First-principles data

r2SCAN predicts that a Ga atom (bonded to 5 O; 3.89 Å from the defect) at interstitial H (charge +1; as a hydroxyl; nearest metals Ga at 2.3 Å, In at 2.4 Å, Ga at 2.5 Å, In at 2.7 Å and Ga at 2.8 Å) in amorphous indium gallium oxide with an atomic In:Ga ratio of 1:5 (remark: such values missed their lab check; a learned potential made the glass; the sign means little, as η is near 1) has a quadrupole coupling C_Q of ⁷¹Ga of -9.4 MHz and a field-gradient asymmetry η of 1.